Simulation summary

Q: What does HSE06 ΔSCF on r²SCAN+rVV10 geometries give for a surface Hf atom (bonded to 5 O, F and H; 3.4 Å below the adsorbate-free surface's top heavy atom) beside intact adsorbed SiHMe3 on amorphous HfO2 surface at a coverage of 6.7 F atoms per nm² (coverage 0.84 per nm²) (remark: its lab check passed, but had no case like this; one small patch, and a learned potential made the glass; the surface is metastable, as it has a lower form; less sure for a transition metal in a compound)?
A: The core-level Hf 4f7/2 binding-energy shift (relative to the substrate's own line) is 0.64 eV.